Simulation summary

Within PBEsol ΔSCF on r2SCAN+rVV10 geometries, a Ta atom (in C8H19N2Ta; bonded to 2 N, and to 2 O of the surface) of the adsorbed product of the step O-H* + O-Ta(NtBu)(NEt2)2* → (O)2Ta(NtBu)(NEt2)* + HNEt2 (earlier: Ta(NtBu)(NEt2)3 binds at O-H and loses NEt2 as HNEt2) on amorphous Ta<sub>2</sub>O<sub>5</sub> with 4.7 OH groups/nm² (adsorbate coverage of 0.79 per nm²) (remark: its lab check passed, but had no case like this; one small patch, and a learned potential made the glass; the surface is metastable, as it has a lower form; its calibration, in a metal, may not carry over; the product may have lower forms; less sure for a transition metal in a compound) is found to have a Ta 4f7/2 binding energy (referenced to the vacuum level of the adsorbate-free surface, calibrated to one measured line) of 28.56 eV.

A Ga atom (bonded to 4 O; 3.28 Å from the defect) at an O vacancy with two H 3.5 and 4.1 Å away (charge 0; as two H on metals; the missing O was bonded to 1 In and 2 Ga; the metals nearest to the vacant site are Ga at 2.0 Å, In at 2.0 Å, Ga at 2.3 Å, In at 3.0 Å and In at 3.5 Å) in amorphous indium-gallium oxide (1:2 In:Ga) was studied in HSE06 on r2SCAN geometries (remark: such values missed their lab check; a learned potential made the glass; the sign means little, as η is near 1), where its gallium-71 quadrupolar coupling C_Q equals 13.7 MHz.

A Ga atom (with a share of the trapped electrons; neighbours O at 1.86, 1.88 and 2.00 Å; nearest metal Zn at 2.44 Å; 4.07 Å from the defect) at interstitial H (charge -1; as a hydroxyl; nearest metals Zn at 2.4 Å, In at 2.7 Å, In at 3.1 Å, Ga at 3.1 Å and Ga at 3.2 Å) in amorphous 4:1:1 indium-gallium-zinc oxide was studied in r²SCAN (remark: a learned potential made the glass; it may ionize in a larger cell; metals trap two of the electrons, and in HSE06 such forms are almost never as stable as charge +1; includes a lasting rearrangement of the glass), where its increase in s-electron count within the atomic sphere relative to the same atom without the defect equals 0.15.

Within harmonic transition-state theory on rev-vdW-DF2, the reaction Ir(C2H4)2(Cp)* → Ir(cyclo[CCHCHCHCH])(C2H4)2* + H* on Ir(111) precovered with 1.2 (Cp) per nm² (surface cell area 1.61 nm²) (remark: this method missed its lab check on clean surfaces' barriers; any barrier to entering the layer is left out; may be too fast, as any rise to the separated fragments isn't counted) is found to have a decadic logarithm of the reactive sticking coefficient at 300 °C in the absence of blocking by the layer of -0.1.

Within optB86b-vdW on r2SCAN geometries, dissolved Li in N1 Nb2 in #162 (chemical-potential range limited by precipitation of the pure elements or by vacancies forming spontaneously, without other compounds as competing phases) (remark: not checked against measurements) is found to have an equilibrium activation energy for diffusion by the interstitial mechanism, relative to its most stable site (Nb-rich limit) of 3.67 eV and an equilibrium activation energy for diffusion by the interstitial mechanism, relative to its most stable site (N-rich limit) of 5.24 eV.

A surface Co atom (bonded to 9 Co, and to W of the adsorbate; 0.2 Å below the adsorbate-free surface's top heavy atom) beside intact adsorbed WF6 on pristine cobalt (0001) substrate (adsorbate coverage of 1.19 per nm²) was studied in r2SCAN on r2SCAN+rVV10 geometries (remark: partly dissociated, with a bond stretched by over 18%), where its ground-state QTAIM charge of Co equals -0.20 e, its QTAIM charge of Co in the presence of the core hole, including the hole's charge equals -0.26 e, its ground-state local spin moment of Co equals 1.47 μ_B and its spin magnetic moment localised on the cobalt site with the core-level vacancy present equals 0.22 μ_B.

An O atom (bonded to 2 In and 1 Zn; 3.79 Å from the defect) at interstitial H (charge +1; as a hydroxyl; nearest metals Ga at 2.5 Å, In at 2.6 Å, In at 2.6 Å, In at 2.9 Å and In at 3.1 Å) in amorphous 5:1:3 indium-gallium-zinc oxide was studied in LAK on r2SCAN geometries (remark: such values missed their lab check; a learned potential made the glass), where its ¹⁷O NMR quadrupolar coupling parameter C_Q equals 3.18 MHz.

The reaction Si-N + HCl → Si-Cl + H-N of one molecule with one Si-N bond in amorphous Hf<sub>2</sub>Si<sub>2</sub>O<sub>5</sub>N<sub>2</sub> network (for one 1.75 Å bond between the attacked Si (bound to 2 O, 2 N) and the leaving N (bound to 3 Si, at 110° and 120° to the bond), selected for a low-energy transition state) was studied in PBE0-D3(BJ) on r2SCAN+rVV10 geometries (remark: barely checked against measurements; a learned potential made the glass; other bonds change too; probably about 0.2 eV too low, to judge by coupled cluster on molecules; the search is unsure in glasses with a metal; the attacked bond doesn't fully break; a higher saddle may lie on the way), where its ΔE‡ (relative to the separated gas molecule and glass) equals 1.34 eV.

Within PBEsol on HSE06 geometries, the vacancy-Sn pair (V<sub>As</sub>–Sn<sub>Ga</sub>) in cubic GaAs (charge +1, spin 1/2, about Cs symmetry, nucleus: Ga with 4 As at 2.45 to 2.46 Å, 4.13 Å from the atom with the most spin, mean of 2 alike) (remark: this charge is never the stable one) is found to have a Voronoi spin population of the atom of 0.025 electrons.

Within DD-PBE0 on HSE06 geometries, the Si-Sc pair (Si<sub>Hf</sub>–Sc<sub>Hf</sub>) in monoclinic HfO<sub>2</sub> in #14 (charge 0, spin 1/2, about C1 symmetry, nucleus: Si with 5 O at 1.67 to 1.84 Å, part of the defect, 1.73 Å from the atom with the most spin) (remark: a lower, rearranged state exists) is found to have a Voronoi spin population of the atom of -0.004 electrons.

Within r2SCAN+rVV10//rev-vdW-DF2, the reaction CH2C* → CHC* + H* on Al-terminated D023-ZrAl3(110) (remark: the same calculation in rev-vdW-DF2 missed its lab check) is found to have a barrier height from the adsorbed reactant to the transition state of 1.27 eV.

Within PBEsol, H diffusion along the Σ13 (431)[-111] symmetric tilt grain boundary in bcc Mo (remark: the same calculation in r2SCAN missed its lab check) is found to have a relative energy of substitutional H, referenced to the most stable H state there of 1.45 eV and a relative energy of interstitial H, referenced to the most stable H state there of 0.00 eV.

Within r²SCAN, Be on Si's site next to interstitial F in 4H-SiC in P63mc (in its lowest form at each charge) (remark: the pair may not be bound; not checked against measurements) is found to have a V<sub>rel</sub> (q = -3, E<sub>F</sub> = VBM) of 9.3 Å³, a relaxation volume ΔV<sub>rel</sub> of the -3 charge state, Fermi energy at the conduction band edge of 8.2 Å³, a strain derivative of the defect formation energy, dE_f/dε, for biaxial tension in the (001) plane, q = -3, E<sub>F</sub> at the VBM of -148 meV/%, a lowest slope of formation energy vs. tensile strain among defect orientations, uniaxial stress along [100], charge -3, Fermi level at the valence band maximum of -75 meV/% and a max. dE_f/dε over orientations (uniaxial stress ∥ [100], tensile ε > 0, q = -3, E<sub>F</sub> = E<sub>VBM</sub>) of -51 meV/%.

a 3-atom Re cluster on bare β-Mo<sub>2</sub>N(001) (unreacted adsorbed state) was studied in RPBE (remark: the same calculation in r2SCAN+rVV10 missed its lab check; rests on an intact structure that is metastable against reacting with the surface; the heaped form may be barely stable, or a saddle), where its energy of the heaped or upright form relative to the flat-lying form equals 1.16 eV.

A Bi atom occupying an Y lattice site (Bi<sub>Y</sub>) in cubic Y<sub>2</sub>O<sub>3</sub> (charge -1, spin 1/2, on the Y site with 6 O at a mean 2.28 Å, about C3 symmetry, nucleus: Bi with 6 O at 2.37 to 2.61 Å, part of the defect and with the most spin) was studied in DD-PBE0 on HSE06 geometries (remark: this charge is never the stable one), where its Voronoi spin population of the atom equals 0.462 electrons.

Within HISS, defect complex of an oxygen vacancy and an added hydrogen atom near the a-HfO<sub>2</sub>/a-SiO<sub>2</sub> heterointerface (2.7 Å into the a-HfO<sub>2</sub> from interface 1) (remark: one site in one model; a metastable level in HSE06; includes a wider rearrangement of the stack; the same calculation in HSE06 missed its lab check) is found to have a defect level (0/-1) above E<sub>V</sub> of a-HfO<sub>2</sub> of 5.06 eV.

γ-InSe (R3m) with 3.12 at.% of the In sublattice occupied by Zn (5.3×10^20 cm^-3) (no SOC, bulk layered, periodic neutral dopants at the undoped r2SCAN+rVV10 lattice constants, 3m site beside 3 Se and 1 In, lower half of the layer in z) was studied in LAK on r2SCAN+rVV10 geometries (remark: the same calculation in HSE06 missed its lab check; another form is close in energy, and other methods may prefer it), where its increase in the optical absorption threshold energy equals 0.519 eV, its hole conductivity effective mass equals 0.576 m₀ and its bare free-carrier plasmon energy equals 1.13 eV.

An F atom (bonded to Ge of the surface) of reacted NF3 (split into F2N (on Ge) and F (on Ge)) on H-terminated Ge(100)-(2×1) (one H per dimer atom) (adsorbate coverage of 0.78 per nm²) was studied in PBEsol ΔSCF on r2SCAN+rVV10 geometries (remark: not checked against measurements; other products may be lower), where its ΔBE(F 1s) vs. F bonded to N in NF<sub>3</sub>(g) equals -5.89 eV.

Within PBEsol on rescaled r2SCAN geometries, one additional H atom incorporated in an amorphous TaC matrix (averaged over cells, 50% occupancy of the most stable site in equilibrium with ideal H<sub>2</sub> gas) (remark: not checked against measurements; the glass itself settled at a site, which makes this unsure; a learned potential made the glass) is found to have a lg(p<sub>gas</sub>/bar) at 25 °C of -10.4, a lg(p<sub>gas</sub>/bar) at 100 °C of -7.0 and a lg(p<sub>gas</sub>/bar) at 400 °C of -0.8.

The Zr-Zr pair (Zr<sub>Si</sub>–Zr<sub>Si</sub>) in alpha-quartz SiO<sub>2</sub> in #154 (charge +1, spin 1/2, about C1 symmetry, nucleus: Zr with 6 O at 1.90 to 2.83 Å, part of the defect, 2.17 Å from the atom with the most spin) was studied in PBEsol on HSE06 geometries (remark: the isotropic part is numerically unsure by about 3 MHz; the isotropic part lacks core polarization), where its ⁹¹Zr isotropic hyperfine coupling constant equals 19.2 MHz.

an N vacancy near the interface of Si<sub>3</sub>N<sub>4</sub> on the polar faces of GaN (0.8 Å deep in GaN from interface 2, the N-polar (000-1) face of GaN in contact with Si<sub>3</sub>N<sub>4</sub>, coordinated by 3 Ga and 1 Si) was studied in HISS (remark: one site in one model; not converged with the cell's size; the same calculation in HSE06 missed its lab check), where its Fermi level position above the GaN VBM where the stable charge state changes between +1 and -1 equals 2.64 eV, its Fermi level position above the GaN VBM where the stable charge state changes between -1 and -2 equals 3.59 eV and its Fermi level position above the GaN VBM where the stable charge state changes between -2 and -3 equals 3.74 eV.

Within HSE06 on r2SCAN geometries, a Ga atom (bonded to 4 O; 3.90 Å from the defect) at interstitial H (charge -1; as a hydroxyl; nearest metals Zn at 2.4 Å, Zn at 2.6 Å, Zn at 2.7 Å, Zn at 2.7 Å and Zn at 2.7 Å) in amorphous gallium-zinc oxide (1:5 Ga:Zn) (remark: such values missed their lab check; a learned potential made the glass; metals trap two of the electrons, and in HSE06 such forms are almost never as stable as charge +1; includes a lasting rearrangement of the glass) is found to have a gallium-71 quadrupolar coupling C_Q of -11.9 MHz.

CO<sub>2</sub> on bare tetragonal rutile SnO<sub>2</sub>(110) (molecular adsorption, coverage 0.78 nm⁻²) was studied in HSE06-D3//r2SCAN+rVV10 (remark: depends on the slab's thickness), where its adsorption energy (negative if bound) equals -0.80 eV.

A Zn atom (bonded to 4 O at 1.99 to 2.01 Å) in amorphous 1:1:4 indium-gallium-zinc oxide (no defects, quench #5) was studied in HSE06 on r2SCAN geometries (remark: such values missed their lab check; a learned potential made the glass), where its ⁶⁷Zn quadrupolar coupling constant C_Q equals -15.9 MHz.